## F-43m NiMnSb(100) on Fm-3m RbH(100)
r2SCAN+rVV10 results
d_min (film–substrate): 1.60 Å
interface dipole potential: 2.59 eV